Computed values

TiPt2 (space group Immm, No. 71) was studied in MEAM (force field), where its volume equals 15.5 Å3/atom.